{"compound": "gaseous Si(NMe2)(OH)⁺", "system": "doublet, cation of: (dimethylamido)(hydroxo)silicon", "method": "ωB97X-D3(BJ)", "Hirshfeld charge on the Si atom [e]": 0.74, "Hirshfeld charge on the dimethylamido ligand [e]": 0.24, "Hirshfeld charge on the hydroxo ligand [e]": 0.02, "Hirshfeld spin population on the Si atom": 0.77, "Hirshfeld spin population on the dimethylamido ligand": 0.11, "Hirshfeld spin population on the hydroxo ligand": 0.12}
{"compound": "surface reaction Ta(NH3)I(a) → Ta(NH3)(a) + I(a) on the N termination of ε-TaN(10-11)", "method": "r²SCAN+rVV10//rev-vdW-DF2", "remark": "the same calculation in rev-vdW-DF2 missed its lab check", "activation barrier from the adsorbed reactant [eV]": 0.23}